Computed values

compound; space group; system; method; remark; result
amorphous indium-gallium oxide (1:5 In:Ga); -; O atom (bonded to 3 Ga at 1.86 to 1.93 Å), melt-quench model no. 6, without defects; DFT-r2SCAN; "such values missed their lab check; a learned potential made the glass"; "¹⁷O NMR quadrupolar coupling parameter C_Q 5.63 MHz; electric-field-gradient (EFG) asymmetry η 0.31"
a-HfO2 with OH coverage of 6.7 nm⁻²; -; "Cl atom (bonded to Al; accepting an H bond from O) of intact adsorbed AlMeCl2, at a coverage of 0.84/nm²"; r2SCAN on r2SCAN+rVV10 geometries; "one small patch, and a learned potential made the glass; partly dissociated, with a bond stretched by over 18%"; "ground-state q_Bader(Cl) -0.82 e; QTAIM charge of Cl in the presence of the core hole, including the hole's charge -0.01 e; gain in QTAIM electron population of the adsorbate due to the core hole (exaggerates the charge transfer) 0.14"
amorphous gallium-zinc oxide (1:1 Ga:Zn); -; "Ga atom (bonded to 4 O; 3.14 Å from the defect) at interstitial H (charge -1; as H on metal; nearest metals Ga at 1.5 Å, Zn at 2.1 Å, Ga at 2.7 Å, Zn at 2.9 Å and Ga at 3.1 Å)"; LAK on r2SCAN geometries; "such values missed their lab check; a learned potential made the glass; usually not the lowest form at this charge; includes a lasting rearrangement of the glass"; ⁷¹Ga C_Q -11.5 MHz
the reaction Hf(NH3)Cl* → Hf(NH2)Cl* + H* on Hf/N-terminated HfN(100); -; -; r2SCAN+rVV10//rev-vdW-DF2; "the same calculation in rev-vdW-DF2 missed its lab check; the barrier may be too low, as DFT didn't follow the whole path"; reaction barrier measured from the adsorbed reactant 0.37 eV
Ru; No. 194; substitutional Al-S pair (both on Ru sites), 96-site supercell, pair separation 3.08 Å, lattice-site separation 2.65 Å, 2 common host neighbors; RPBE on rescaled r2SCAN geometries; "the same calculation in r2SCAN missed its lab check on indium's pairs in Cu and Ag; the interaction reaches far, so further shells and periodic images may matter"; pair binding energy (positive when binding is favorable) 0.297 eV
single Ti adatom at a close-packed step on vicinal W(110); -; -; transition-state theory on r2SCAN+rVV10; "this method missed its lab check on barriers; the slab's magnetism may be an artefact"; "Γ_hop per path for step descent at 25 °C 2.1e-13 s⁻¹; Γ_hop per path for step descent at 100 °C 2.5e-08 s⁻¹; Γ_hop per path for step descent at 250 °C 0.016 s⁻¹; Γ_hop per path for step descent at 400 °C 26 s⁻¹"
Si2H6* → SiH3SiH2* + H* on NiSi(111), Ni/Si termination, 1.9 OCH(CH3)CH2NMe2 per nm² precoverage; -; 1.54 nm² cell, dmap: 1-dimethylamino-2-propoxide; harmonic transition-state theory on rev-vdW-DF2; "this method missed its lab check on clean surfaces' barriers; the layer rearranges into a lower form than its reference; the layer has a lower arrangement that the search missed; the surface itself rearranges"; base-10 logarithm of the per-site reverse rate constant in s⁻¹ at 300 °C and unit coverages 3.0
m-ZrO2; -; Ag substitutional on Zr (Ag_{Zr}), N↑ − N↓ equivalent to 0 μB at q = +1 and 1 μB at q = 0; DFT-r2SCAN; "the same atoms are lower as another defect; the spin is unsure; one charge is never the lowest (negative U); this method missed its lab check"; "trap level E_t − E_v (+1/0) 0.71 eV; trap depth E_c − E_t (+1/0) 3.44 eV"
Mo substituting for Si at the (113) twin boundary in C54 TiSi2; -; one solute atom per 0.72 nm², with a the shortest axis and c the longest; RPBE; not checked against measurements; minimum segregation energy over all sites, relative to a substitutional site in bulk TiSi2 (negative if bound) -1.76 eV
Mo2C; No. 60; Cr substitutional on Mo (Cr_{Mo}); DFT-r2SCAN; not checked against measurements; Cr impurity formation energy, referenced to bulk Cr and bulk Mo 0.41 eV
B1 MgO; -; H-Ti pair (H_{i}–Ti_{Mg}), ground-state structure at each charge state q; DD-r2SCAN; "the supercell may bias an open shell's anisotropy; not checked against measurements"; "minimum eigenvalue of the elastic dipole tensor P(q = -1), electron chemical potential at the VBM (positive for a defect that expands the host) 13.9 eV; middle eigenvalue of the elastic dipole tensor, charge state -1, E_F at the valence band maximum (positive for lattice expansion) 15.1 eV; maximum eigenvalue of the elastic dipole tensor P_ij for q = -1 and E_F = E_VBM (positive = expansive) 15.1 eV"
otherwise clean Ge(001) surface in its 2×1 reconstruction under +1.5% in-plane strain; -; "reaction SiH2Cl* → SiH2* + Cl* (decomposition of an adsorbed fragment; the group's Cl moves to a surface Ge atom that is three or more bonds from its site, and its Si atom bonds to a surface Ge atom that is two bonds from its site) at the two atoms of one dimer (Ge-SiH2Cl and Ge-Cl), 2.64 nm² simulation cell"; transition-state theory on HSE06-D3(BJ)//r2SCAN+rVV10; "r2SCAN+rVV10 missed its lab check on barriers; a state with two lone dangling bonds may have a lower, spin-polarized form; may be too high, as neighbouring dimers tilt alike at a saddle"; "base-10 logarithm of the barrier-crossing rate constant in s⁻¹ at 300 °C 2.3; base-10 logarithm of the barrier-crossing rate constant in s⁻¹ at 400 °C 3.7; base-10 logarithm of the barrier-crossing rate constant in s⁻¹ at 500 °C 4.8"
gaseous Se(OEt); -; name: ethoxoselenium; binary-encounter-Bethe (BEB) theory on G0W0 levels//ωB97X-D3(BJ); not checked against measurements; "Maxwellian-averaged ionization rate coefficient at an electron temperature of 2 eV 4.4e-16 m³/s; Maxwellian-averaged ionization rate coefficient at an electron temperature of 3 eV 3.1e-15 m³/s; Maxwellian-averaged ionization rate coefficient at an electron temperature of 5 eV 1.8e-14 m³/s; Maxwellian-averaged ionization rate coefficient at an electron temperature of 10 eV 8.6e-14 m³/s"
Ni(CH2CHCH2)* → Ni* + CH2CHCH2* on the Ni(111) surface; -; -; harmonic transition-state theory on optB88-vdW//rev-vdW-DF2; the same calculation in rev-vdW-DF2 missed its lab check on barriers; "log₁₀ of the forward rate constant k_f (s⁻¹) at 200 °C 7.4; log₁₀ of the forward rate constant k_f (s⁻¹) at 300 °C 8.2; log₁₀ of the forward rate constant k_f (s⁻¹) at 400 °C 8.7; base-10 logarithm of the per-site reverse rate constant in s⁻¹ at 300 °C and unit coverages 10.7"
amorphous InGaZn4O7 with an amorphous Al2O3 overlayer; -; "In atom (bonded to 5 O at 2.07 to 2.25 Å; bonded to the added O; 0.6 Å into the amorphous InGaZn4O7 from the interface) at interstitial O (charge -2; 2.2 Å into the amorphous InGaZn4O7 from the interface) in a stack"; r2SCAN ΔSCF on HSE06 geometries; "atoms' shifts narrowly missed their lab check; one small model of the interface; includes a wider rearrangement of the stack"; In 3d core-electron binding energy shift (ΔCEBE), zeroed at the interior average of the amorphous InGaZn4O7 film without the defect -0.41 eV
unsupported 6-cation-layer (100) slab cleaved from ferroelectric o-HfO2 (Pca21); -; polar axis c, 1×2 cell, bare, 2 Dy for Hf and 1 O vacancy per 51 Å² cell, dopants in the middle layers; one-shot HSE06 on r2SCAN+rVV10 orbitals and geometries; "not checked against measurements; the doped film is only metastable; includes a rearrangement of a face"; solution energy per Dy, taking up bixbyite Dy2O3 and giving off monoclinic HfO2 0.678 eV per Dy
TiSi; No. 62; Bi substitutional on Si (Bi_{Si}); PBEsol on r2SCAN geometries; not checked against measurements; Bi impurity formation energy, referenced to bulk Bi and bulk Si 3.32 eV
clean β-Si3N4(0001) surface; -; I atom (bonded to Si of the surface) of reacted SiH2I2 (split into H2ISi (on N and Si) and I (on Si)), at a coverage of 0.67/nm²; r2SCAN+rVV10; "the surface is metastable, as it has a lower form; other products may be lower"; "distance from adsorbate I to the bonded surface Si atom 2.44 Å; z coordinate relative to the highest non-hydrogen atom of the slab without adsorbate 2.0 Å"
Zr; No. 194; Ge in solid solution; DFT-r2SCAN; this method missed its lab check on differences between solutes; equilibrium E_a for diffusion via vacancies, from the ground-state site 3.17 eV
SiH3N(CH3)2* dissociation into SiH2N(CH3)2* and H* on Si-terminated Mo3Si(110) with 17.7 preadsorbed Mo atoms per nm²; -; periodic surface cell of 1.35 square nanometres; rev-vdW-DF2; "this method missed its lab check on clean surfaces' barriers; it may split as it lands; the saddle is mainly another motion than the bond's breaking"; reaction barrier measured from the adsorbed reactant 0.36 eV
B substituting for Si at the B20 CoSi(001)/N-terminated TiN(111) coincidence interface; -; solute coverage 1 atom per 1.15 nm², 6:15 coincidence cell, 0° rotation, TiN strained 1.5% and -2.4%; RPBE; "the same calculation in r2SCAN missed its lab check; an idealized interface, with no sites tried inside the TiN; the host has moments that may be an artifact; the interface was relaxed in a higher electronic state"; solute-induced change in the work of separation per solute atom in the Rice-Wang model, solute on the TiN side after fracture (negative = embrittling) -0.22 eV
amorphous indium-zinc oxide (1:2 In:Zn); -; "O atom (bonded to 1 In and 3 Zn; 3.18 Å from the defect) at interstitial H (charge +1; as a hydroxyl; nearest metals Zn at 2.3 Å, Zn at 2.5 Å, In at 2.7 Å, In at 2.7 Å and In at 2.7 Å)"; DFT-r2SCAN; "such values missed their lab check; a learned potential made the glass"; "¹⁷O NMR quadrupolar coupling parameter C_Q -0.96 MHz; electric-field-gradient (EFG) asymmetry η 0.67"
formation of [Sb(C4H4O6)(OH)4]⁻ and 2 H2O from [Sb(OH)6]⁻ and C4H6O6 in water; -; ligand, in any protonation state: L-tartrate; DLPNO-CCSD(T)/CBS//B3LYP-D4 plus ωB97M-V/SMD solvation with no outer waters; not checked against measurements, and ωB97M-V/SMD's mean absolute error on binding constants is 9.3 log units; log K_eq at 25 °C 10.0
reaction Co(iPr-dad)2* → Co(CH3CH(CH3)NCHCNCH(CH3)CH3)(iPr-dad)* + H* on Si-terminated CoSi2(111) precovered with 4.0 I per nm²; -; 1.49 nm² cell, iPr-dad: 1,4-diisopropyl-1,4-diazabutadiene; harmonic transition-state theory on rev-vdW-DF2; "this method missed its lab check on clean surfaces' barriers; may be too fast, as any rise to the separated fragments isn't counted"; "log₁₀ of the forward rate constant k_f (s⁻¹) at 200 °C 3.8; log₁₀ of the forward rate constant k_f (s⁻¹) at 300 °C 5.4; log₁₀ of the forward rate constant k_f (s⁻¹) at 400 °C 6.5; log10 of the reactive sticking coefficient at 300 °C, neglecting site blocking by the layer -5.4"